Calculated properties

formula & symmetry & method & mean atomic volume [Å³/atom] \\
\hline
orthorhombic Cu10AuAg5 & Immm & PET-MAD-S 1.6 (machine-learned potential) & 13.8 \\
monoclinic GaAlNi8Zr4Sb2 & C2/m & r2SCAN+rVV10 & 15.0 \\
monoclinic Al3GaY3N7 & Cm & DFT (PBEsol) & 13.4 \\
Ni4Cu2Ag2InSn3 & Imm2 & DFT (r2SCAN) & 17.3 \\
tetragonal dialuminum trisulfide & I41md & hybrid DFT (HSE06) & 24.1 \\
monoclinic Ba6S5 & C2/m & PET-OMAD-S (machine-learned potential) & 34.3 \\
monoclinic FeY2C2 & C2/m & MACE-MPA-0 (machine-learned potential) & 15.6 \\
orthorhombic Sn2InCdSr4 & Pmm2 & DFT (r2SCAN) & 35.6 \\
Sc6RuTe2 & P-62m & DFT (PBEsol) & 21.3 \\
monoclinic Zr3Hf3B3N2 & Cm & PET-OMat-S (machine-learned potential) & 14.5 \\
cubic RhIr3V12 & Fm-3 & MACE-MPA-0 (machine-learned potential) & 13.4 \\
trigonal VHf2CN2 & P3m1 & MACE-MPA-0 (machine-learned potential) & 10.9 \\